First-principles data

Ag<sub>2</sub>CdSnTe<sub>4</sub> (I-42m), Cu<sub>i</sub>
functional: a hydrogen-like model (on r2SCAN's band mass)
remark: a hydrogen-like estimate
defect donor level below the conduction band edge: 0.01 eV
distance of the deepest charge transition level from the closer band edge: 0.01 eV